Formula	Space group	Case	Theory	Remark	Result
CoAl	Pm-3m	free-standing [111] nanowire (d = 0.84 nm), 24 atoms per unit cell, composition Al12Co12, T = 300 K, transport along the wire axis	RPBE on rescaled PBEsol geometries	not checked against measurements	ballistic conductance (Fermi level shifted by -0.2 eV) 5.77 G₀; ballistic conductance (Fermi level shifted by -0.1 eV) 6.39 G₀; ballistic conductance (Fermi level shifted by +0.1 eV) 4.66 G₀; ballistic conductance (Fermi level shifted by +0.2 eV) 5.71 G₀
bare Si(001) slab with the (2×1) reconstruction	-	band of the antisymmetric Si-Cl stretch of Cl bonded to Si (one mode per cell) at the reacting site after the step SiH2Cl2(g) → SiHCl2* + H* (at the two atoms of one dimer (bare Ge and bare Ge)), cell area 2.4 nm²	rev-vdW-DF2	the product may have lower forms	harmonic wavenumber 543 cm-1